Simulation summary

| crystal | symmetry | case | method | electronic density of states near the Fermi level (within about 0.4 eV) [states/eV per atom] |
|---|---|---|---|---|
| Mo3 Ta2 | I4/mmm | vanadium dopant on a Mo site (14-fold site), substitution level 1/15 | r²SCAN+SOC | 0.618 |
| B2 C1 W2 | Imm2 | - | revTPSS | 0.390 |